[HSE06+D3(BJ)] Hf3Zr2S5Se5 (space group Cm, monoclinic), free-standing 2D crystal, number of layers: 1: electron affinity = 4.94 eV